With r2SCAN meta-GGA, we obtain for a Zn atom (bonded to 5 O; to 4 O without the defect; 2.72 Å from the defect) at interstitial H (charge -1; as a hydroxyl; nearest metals Zn at 2.4 Å, In at 2.5 Å, Zn at 2.6 Å, In at 2.7 Å and Zn at 2.7 Å) in amorphous In-Zn oxide (In:Zn = 1:2) (remark: such values missed their lab check; a learned potential made the glass; it may ionize in a larger cell; metals trap two of the electrons, and in HSE06 such forms are almost never as stable as charge +1) a quadrupole coupling C_Q of ⁶⁷Zn of 25.5 MHz and a field-gradient asymmetry η of 0.45.

With r2SCAN meta-GGA, we obtain for a Zn atom (bonded to 4 O; 3.53 Å from the defect) at an O vacancy holding one H (charge -1; as H on metal; the missing O was bonded to 1 In, 1 Ga and 1 Zn; nearest metals Ga at 1.5 Å, Zn at 1.9 Å, In at 2.0 Å, Zn at 3.4 Å and Zn at 3.7 Å) in amorphous In-Ga-Zn oxide (In:Ga:Zn = 2:1:2) (remark: such values missed their lab check; a learned potential made the glass; it may ionize in a larger cell; metals trap two of the electrons, and in HSE06 such forms are almost never as stable as charge +1) a quadrupole coupling C_Q of ⁶⁷Zn of 21.1 MHz and a field-gradient asymmetry η of 0.12.

Calculations on a Zn atom (bonded to 4 O; 3.65 Å from the defect) at an O vacancy with one H 4.0 Å away (charge -1; as H on metal; the missing O was bonded to 1 Ga and 2 Zn; the metals nearest to the vacant site are Zn at 1.4 Å, Zn at 1.7 Å, Ga at 2.1 Å, Ga at 3.1 Å and Zn at 3.2 Å) in amorphous GaZnO_x (Ga/Zn = 1/2) with LAK on r2SCAN geometries (remark: such values missed their lab check; a learned potential made the glass; metals trap two of the electrons, and in HSE06 such forms are almost never as stable as charge +1) yield a quadrupole coupling C_Q of ⁶⁷Zn of 19.5 MHz.

With HSE06 on r2SCAN geometries, we obtain for a Zn atom (bonded to 5 O at 2.03 to 2.14 Å) in In-Ga-Zn oxide (amorphous, 2:3:1 metal atomic ratio) (non-defective cell, melt-quench realization 7) (remark: such values missed their lab check; a learned potential made the glass) a quadrupole coupling C_Q of ⁶⁷Zn of 9.6 MHz.

With HSE06 on r2SCAN geometries, we obtain for a Zn atom (bonded to 4 O; 2.52 Å from the defect) at interstitial H (charge -1; as a hydroxyl; nearest metals Zn at 2.2 Å, Zn at 2.3 Å, Zn at 2.4 Å, Zn at 2.5 Å and Zn at 2.8 Å) in amorphous Ga-Zn oxide (Ga:Zn = 1:1) (remark: such values missed their lab check; a learned potential made the glass; metals trap two of the electrons; includes a lasting rearrangement of the glass; the sign means little, as η is near 1) a quadrupole coupling C_Q of ⁶⁷Zn of -14.5 MHz.

Calculations on a Zn atom (bonded to 5 O; 3.26 Å from the defect) at an O vacancy with one H 2.1 Å away (charge -1; as H on metal; the missing O was bonded to 1 In, 1 Ga and 1 Zn; the metals nearest to the vacant site are Zn at 1.5 Å, Ga at 1.6 Å, In at 2.4 Å, Ga at 3.1 Å and Zn at 3.3 Å) in amorphous In-Ga-Zn oxide (In:Ga:Zn = 1:3:2) with LAK on r2SCAN geometries (remark: such values missed their lab check; a learned potential made the glass; the structure isn't a minimum in HSE06; metals trap two of the electrons, and in HSE06 such forms are almost never as stable as charge +1) yield a quadrupole coupling C_Q of ⁶⁷Zn of 18.6 MHz.

Calculations on a Zn atom (neighbours O at 1.87, 1.92, 2.11 and 2.17 Å; nearest metal Zn at 3.07 Å; 2.75 Å from the defect) at interstitial H (charge +1; as a hydroxyl; nearest metals Zn at 2.3 Å, Zn at 2.4 Å, Zn at 2.8 Å, Zn at 2.8 Å and Zn at 2.8 Å) in amorphous In-Zn oxide (In:Zn = 1:5) with HSE06 on r2SCAN geometries (remark: such values missed their lab check; a learned potential made the glass; the sign means little, as η is near 1) yield a quadrupole coupling C_Q of ⁶⁷Zn of -42.5 MHz and a field-gradient asymmetry η of 0.87.

Calculations on a Zn atom (bonded to 4 O; 2.42 Å from the defect) at interstitial H (charge -1; as a hydroxyl; nearest metals Zn at 2.4 Å, In at 2.6 Å, In at 2.7 Å, Ga at 2.9 Å and Zn at 2.9 Å) in In-Ga-Zn oxide (amorphous, 1:1:2 metal atomic ratio) with r2SCAN meta-GGA (remark: such values missed their lab check; a learned potential made the glass; it may ionize in a larger cell; metals trap two of the electrons, and in HSE06 such forms are almost never as stable as charge +1; includes a lasting rearrangement of the glass) yield a quadrupole coupling C_Q of ⁶⁷Zn of -16.4 MHz and a field-gradient asymmetry η of 0.85.

Calculations on a Zn atom (bonded to 4 O; to 5 O without the defect; 2.08 Å from the defect) at an O vacancy (charge 0; the missing O was bonded to 1 In, 1 Ga and 2 Zn; nearest metals In at 1.6 Å, Ga at 1.9 Å, Zn at 2.1 Å, Zn at 2.1 Å and Zn at 3.5 Å) in In-Ga-Zn oxide (amorphous, 1:3:6 metal atomic ratio) with r2SCAN meta-GGA (remark: such values missed their lab check; a learned potential made the glass) yield a quadrupole coupling C_Q of ⁶⁷Zn of -17.8 MHz and a field-gradient asymmetry η of 0.87.

Calculations on a Zn atom (bonded to 4 O at 1.90 to 2.03 Å) (the highest in coupling of 4 such) in amorphous InZnO_x (In/Zn = 1/3) (non-defective cell, melt-quench realization 5) with r2SCAN meta-GGA (remark: such values missed their lab check; a learned potential made the glass) yield a quadrupole coupling C_Q of ⁶⁷Zn of 33.8 MHz and a field-gradient asymmetry η of 0.47.

With HSE06 on r2SCAN geometries, we obtain for a Zn atom (bonded to 4 O; 2.42 Å from the defect) at two interstitial H from a split H2 (charge 0; as one H on metal and a hydroxyl; the metals nearest to either H are Zn at 1.6 Å, Zn at 2.4 Å, In at 2.5 Å, Zn at 2.6 Å and In at 2.7 Å) in amorphous InZnO_x (In/Zn = 2/1) (remark: such values missed their lab check; a learned potential made the glass) a quadrupole coupling C_Q of ⁶⁷Zn of -14.0 MHz.

Calculations on a Zn atom (bonded to 5 O; to 4 O without the defect; 3.62 Å from the defect) at an O vacancy with one H 2.8 Å away (charge -1; as H on metal; the missing O was bonded to 1 Ga and 2 Zn; the metals nearest to the vacant site are Zn at 1.5 Å, Ga at 1.6 Å, Zn at 1.9 Å, Zn at 3.2 Å and Zn at 3.5 Å) in amorphous GaZnO_x (Ga/Zn = 1/5) with LAK on r2SCAN geometries (remark: such values missed their lab check; a learned potential made the glass; metals trap two of the electrons, and in HSE06 such forms are almost never as stable as charge +1; the sign means little, as η is near 1) yield a quadrupole coupling C_Q of ⁶⁷Zn of 19.5 MHz.